Simulation summary

formula; symmetry; functional; mean atoms-in-molecules (AIM) charge on Rh [e]; mean atoms-in-molecules (AIM) charge on Pt [e]; mean atoms-in-molecules (AIM) charge on Zn [e]; mean atoms-in-molecules (AIM) charge on In [e]
RhPtZnIn; #216; DFT-r2SCAN; -0.49; -0.94; 0.57; 0.86